DFT results

[r²SCAN+rVV10] Y₈As₃PSe₃ (space group R-3m, rhombohedral): mean Bader effective charge Q_B of Y = 1.62 e, mean Bader effective charge Q_B of As = -2.03 e, mean Bader effective charge Q_B of P = -2.04 e, mean Bader effective charge Q_B of Se = -1.61 e
[r²SCAN+rVV10] Cs3K(TeO3)2 (space group P-3m1): mean Bader effective charge Q_B of Cs = 0.85 e, mean Bader effective charge Q_B of K = 0.88 e, mean Bader effective charge Q_B of Te = 2.10 e, mean Bader effective charge Q_B of O = -1.27 e
[r2SCAN] LiYb(CN₂)₂ (space group Pbcn, orthorhombic): mean Bader effective charge Q_B of Li = 0.92 e, mean Bader effective charge Q_B of Yb = 2.09 e, mean Bader effective charge Q_B of C = 1.78 e, mean Bader effective charge Q_B of N = -1.64 e
[r2SCAN] La₆Ag₂Al (space group Immm, orthorhombic): mean Bader effective charge Q_B of La = 0.74 e, mean Bader effective charge Q_B of Ag = -1.33 e, mean Bader effective charge Q_B of Al = -1.76 e
[r²SCAN+rVV10] C14H17NO3 (space group Cc): mean Bader effective charge Q_B of C = 0.22 e, mean Bader effective charge Q_B of H = 0.11 e, mean Bader effective charge Q_B of O = -1.23 e, mean Bader effective charge Q_B of N = -1.32 e
[r2SCAN] PdPtCu₂ (space group Cmmm, orthorhombic): mean Bader effective charge Q_B of Pd = -0.19 e, mean Bader effective charge Q_B of Pt = -0.48 e, mean Bader effective charge Q_B of Cu = 0.34 e
[r²SCAN+rVV10] C₁₀H₁₀Cd₂N₄O₁₀ (space group P2₁/c, monoclinic): mean Bader effective charge Q_B of Cd = 1.41 e, mean Bader effective charge Q_B of C = 1.09 e, mean Bader effective charge Q_B of O = -1.26 e, mean Bader effective charge Q_B of N = -1.33 e, mean Bader effective charge Q_B of H = 0.43 e
[r²SCAN+U] MnHfSnO₆ (space group P4₂nm, tetragonal): mean Bader effective charge Q_B of Mn = 2.08 e, mean Bader effective charge Q_B of Hf = 2.75 e, mean Bader effective charge Q_B of Sn = 2.60 e, mean Bader effective charge Q_B of O = -1.24 e
[r2SCAN] Ca₃RhIn (space group Fmmm, orthorhombic): mean Bader effective charge Q_B of Ca = 1.25 e, mean Bader effective charge Q_B of Rh = -2.11 e, mean Bader effective charge Q_B of In = -1.63 e
[r2SCAN] Cs₃NaZn₂Sn₂ (space group Pm, monoclinic): mean Bader effective charge Q_B of Cs = 0.67 e, mean Bader effective charge Q_B of Na = 0.77 e, mean Bader effective charge Q_B of Zn = -0.23 e, mean Bader effective charge Q_B of Sn = -1.16 e
[r2SCAN] Th2Co (space group C2/m): mean Bader effective charge Q_B of Th = 0.67 e, mean Bader effective charge Q_B of Co = -1.33 e
[r2SCAN] Y₃Pt₃In₂Sn (space group Amm2, orthorhombic): mean Bader effective charge Q_B of Y = 1.75 e, mean Bader effective charge Q_B of Pt = -1.80 e, mean Bader effective charge Q_B of In = 0.08 e, mean Bader effective charge Q_B of Sn = 0.01 e
[r²SCAN+rVV10] BaRh₂Bi₂ (space group P2₁/m, monoclinic): mean Bader effective charge Q_B of Ba = 1.26 e, mean Bader effective charge Q_B of Rh = -0.69 e, mean Bader effective charge Q_B of Bi = 0.06 e
[r2SCAN] TiV₂Ir₅ (space group Pbam, orthorhombic): mean Bader effective charge Q_B of Ti = 1.55 e, mean Bader effective charge Q_B of V = 1.30 e, mean Bader effective charge Q_B of Ir = -0.83 e
[r²SCAN+rVV10] Tl₅PaS₆ (space group C2/m, monoclinic): mean Bader effective charge Q_B of Tl = 0.67 e, mean Bader effective charge Q_B of Pa = 2.30 e, mean Bader effective charge Q_B of S = -0.95 e
[r2SCAN] LaNi5Al7 (space group Imm2): mean Bader effective charge Q_B of La = 1.22 e, mean Bader effective charge Q_B of Ni = -1.62 e, mean Bader effective charge Q_B of Al = 0.98 e
[r2SCAN] Sr₅AgAu₂ (space group I4/mcm, tetragonal): mean Bader effective charge Q_B of Sr = 1.18 e, mean Bader effective charge Q_B of Ag = -2.13 e, mean Bader effective charge Q_B of Au = -1.80 e
[r2SCAN] ZnInP (space group R-3m, rhombohedral): mean Bader effective charge Q_B of Zn = 0.63 e, mean Bader effective charge Q_B of In = 0.46 e, mean Bader effective charge Q_B of P = -1.09 e
[r2SCAN] Cs₄AgAuF (space group P2₁/m, monoclinic): mean Bader effective charge Q_B of Cs = 0.70 e, mean Bader effective charge Q_B of Ag = -0.92 e, mean Bader effective charge Q_B of Au = -1.00 e, mean Bader effective charge Q_B of F = -0.89 e
[r²SCAN+rVV10] Ag₅PTe₂Se₄ (space group Amm2, orthorhombic): mean Bader effective charge Q_B of Ag = 0.29 e, mean Bader effective charge Q_B of P = 0.50 e, mean Bader effective charge Q_B of Te = -0.19 e, mean Bader effective charge Q_B of Se = -0.40 e
[r²SCAN+rVV10] Sb₂OSe₂ (space group C2/m, monoclinic): mean Bader effective charge Q_B of Sb = 1.35 e, mean Bader effective charge Q_B of O = -1.29 e, mean Bader effective charge Q_B of Se = -0.71 e
[r²SCAN+rVV10] AgSbCl₆ (space group P4₂/m, tetragonal): mean Bader effective charge Q_B of Ag = 0.66 e, mean Bader effective charge Q_B of Sb = 2.34 e, mean Bader effective charge Q_B of Cl = -0.50 e
[r2SCAN] La₃Ge₆N₁₁ (space group P4bm, tetragonal): mean Bader effective charge Q_B of La = 2.03 e, mean Bader effective charge Q_B of Ge = 2.09 e, mean Bader effective charge Q_B of N = -1.69 e
[r2SCAN] Nb₃Rh₂Ir (space group P4/mmm, tetragonal): mean Bader effective charge Q_B of Nb = 1.10 e, mean Bader effective charge Q_B of Rh = -1.04 e, mean Bader effective charge Q_B of Ir = -1.22 e